Within PW91, a neutral La vacancy defect in La2Si3O9 [P63/m] (28-atom cell, from the pure elements) (remark: doubtful: it includes the strain energy of another functional's geometry) is found to have a defect formation enthalpy ΔHf of 14.95 eV.